First-principles data

We ran BLYP on RbScTiO4 (space group I4mm) (remark: doubtful) and found that its electron effective mass is 1.36 m0.
When InGa4AsSb4 (space group #160) is calculated with PET-MAD-S 1.6 (machine-learned potential), the elastic constant C44 is 24.84 GPa.
We ran HSE06@PBE on a 2D sheet of indium(III) chloride and found that its calculated direct band gap is 5.343 eV.
When Ca2BeF6 (space group #71) is calculated with PBE+D3(BJ), the orientationally averaged effective hole mass (harmonic average) is 3.175 m0.
We ran PBEsol on A15 vanadium-gallium (remark: doubtful) and found that its total magnetic moment per atom is 0.05 μ_B/atom.
We ran PET-OMAD-S (machine-learned potential) on Ge2Si (space group #156) (-2% [11-20] uniaxial strain) and found that its atomic volume is 21.5 Å3/atom.
When Mg2SnGeO6 (space group #146) is calculated with HSE06@PBE, the calculated direct band gap is 5.264 eV.
When InCu3O2 (space group #51) (at 16 gigapascals) is calculated with r²SCAN, the atomic volume is 12.0 Å3/atom.
When antifluorite Rb2Se (space group Fm-3m) is calculated with GW (G₀W₀@PBE), the calculated band gap Eg is 3.31 eV.
When Zr8C3N5 (space group #12) (ordered C2/m structure with 54% unlike-atom pairs) is calculated with PET-OMat-S (machine-learned potential), the bulk elastic modulus is 232 GPa.
When TiNi15Al4 (space group #123) (+1.5% (110) biaxial strain) is calculated with PET-OMat-S (machine-learned potential), the atomic volume is 11.5 Å3/atom.
When K3Ta2NbO9 (space group P4/mmm) is calculated with PBEsol, the E_f is -2.69 eV/atom.
We ran GFN1-xTB (tight binding) on TiWS3Se (space group #156) and found that its lowest zone-center optical phonon frequency (negative if imaginary) is 15.96 1/cm.
We ran PET-OMat-S (machine-learned potential) on Y5Al3N8 (space group #12) and found that its E_f is -1.35 eV/atom.
When BaSrZrHfO6 (space group Pmmm) is calculated with LDA, the atomic volume is 13.9 Å3/atom.
We ran PBEsol+U on MgCdZnO3 (space group #8) and found that its calculated direct band gap is 0.839 eV.